DFT results

Sc4GeS3, (100) film, about 8 Å thick | DFT-HSE06 | computed band-gap energy: 0.0 eV